DFT results

- CoGaMgNi (F$\bar{4}$3m): r²SCAN computed VBM–CBM gap 0.0 eV
- F$_{6}$K$_{2}$LiSc (P$\bar{3}$m1): r²SCAN0 computed VBM–CBM gap 10.3 eV